Computed values

Within HSE06, the (100) surface plane of tetragonal Fe1 Rh2 Sn1 (I4/mmm) (6.1 Å film) is found to have a vacuum work function of 4.3 eV.

The (100) surface of PdAu4In (C2/m) (17.4 Å film) was studied in LDA, where its vacuum work function equals 5.0 eV.

Within r²SCAN+SOC, the (110) surface of Ag2CuIn4 (C2/m) (8.1 Å film) is found to have a vacuum work function of 4.1 eV.

The (110) surface of Zr8N3O2 (C2/m) (11.0 Å film) was studied in rVV10, where its vacuum work function equals 3.5 eV.

Within r²SCAN, the (101) surface plane of tetragonal Ir1 Nb3 Pt2 (P4/mmm) (8.2 Å film) is found to have a vacuum work function of 4.5 eV.

A (100) surface slab of Al2 Ca1 Zn2 (about 8 Å thick, with Ga for the outermost Al) was studied in r²SCAN (remark: doubtful), where its vacuum work function equals 3.9 eV.

The (112̄0) surface plane of trigonal C2 Nb3 P2 Ti1 (P3m1) (6.5 Å film) was studied in HSE06, where its vacuum work function equals 4.1 eV.

Within LAK, the (110) surface plane of monoclinic Ag1 I1 Te1 (C2/m) (11.7 Å film) (remark: doubtful) is found to have a vacuum work function of 5.6 eV.

Within HSE06, the (110) surface plane of cubic Ga1 Ni2 Ta1 (Fm3̄m) (10.4 Å film) is found to have a vacuum work function of 4.5 eV.

A (110) surface slab of Fe3 Mn1 Pd1 Pt1 (about 8 Å thick (on the ordered crystal's own axes)) was studied in vdW-DF2 (remark: doubtful), where its vacuum work function equals 5.2 eV.

The (101) surface plane of tetragonal Au4 La1 Y1 (P4/mmm) (10.4 Å film) was studied in PBEsol, where its vacuum work function equals 4.3 eV.

The (112̄0) surface plane of rhombohedral B3 V1 (R3̄m) (5.8 Å film) was studied in r²SCAN, where its vacuum work function equals 4.9 eV.